Crystal	Space group	Theory	Result
Bi4S3Te3	Cm	DFT (LDA)	hole mass (harmonic mean over directions) 0.332 m_e
orthorhombic Mg4S3Te	Amm2, No. 38	DFT-PBE	hole mass (harmonic mean over directions) 0.501 m_e; shear modulus (Hill average) 17.34 GPa; Young's modulus (Hill average) 46.42 GPa; highest zone-centre vibration of the computed cell 341.2 cm⁻¹; Poisson's ratio (Hill average) 0.339; longitudinal speed of sound in a polycrystal 5.227 km/s